We ran DFT (r2SCAN) on Gd$_{4}$NiSi$_{3}$O$_{13}$ (space group No. 173) (remark: the magnetic order is undecided) and found that its largest local moment is 6.91 μ_B, its saturation magnetization is 0.09 T and its energy of the lowest non-ferromagnetic order relative to the ferromagnetic state is -1 meV per magnetic atom.
We ran hybrid DFT (HSE06) on KLaTiOF$_{6}$ (space group No. 4) and found that its computed direct band gap is 5.69 eV and its computed band gap including spin-orbit coupling is 5.68 eV.